Computed values

| Compound | Space group | Case | Method | Zn self-force constant along the softest principal axis [eV/Å²] | on-site IFC of Zn (intermediate axis) [eV/Å²] | on-site force constant of Zn along the stiffest direction [eV/Å²] |
|---|---|---|---|---|---|---|
| β-Ga2O3 | C2/m | interstitial Zn, charge +2 | DFT-PBEsol | 6.2 | 14.8 | 21.8 |